According to r2SCAN, a nearest-neighbor Li_{Ga}–V_{O} pair in beta-gallia (O site: 3-fold Ga coordination, mean distance 1.91 Å, Ga site: 6-fold O coordination, mean distance 2.00 Å, net moment 1 μB (q = -1) and 0 μB (q = -2), metastable geometry for q = -2) (remark: one charge is never the lowest (negative U); the host also self-traps holes; such energies were too low in their lab check) has a vertical emission energy for radiative hole capture at charge state -2 of 0.97 eV.
At the r2SCAN level, an ordered alloy with Sc on 1 of 16 Mo sites in Mo in Im-3m (neutral Mo15Sc cell of symmetry Pm-3m, in tension along [100], other stresses relaxed) shows a transverse strain along [010] at 13.9% tensile strain of -3.6 %, a transverse strain along [010] at 15% tensile strain of -4.0 %, a transverse strain along [010] at 16.2% tensile strain of -4.4 % and a transverse strain along [010] at 17.5% tensile strain of -4.8 %.